Calculated properties

LAK on r2SCAN geometries predicts that an In atom (bonded to 5 O; 3.84 Å from the defect) at two interstitial H from a split H2 (charge 0; as one H on metal and a hydroxyl; the metals nearest to either H are Zn at 1.6 Å, Zn at 2.4 Å, Zn at 2.4 Å, Zn at 2.5 Å and In at 2.6 Å) in amorphous In-Zn oxide (In:Zn = 1:2) (remark: such values missed their lab check, which had only other elements; a learned potential made the glass) has a quadrupole coupling C_Q of ¹¹⁵In of 226 MHz.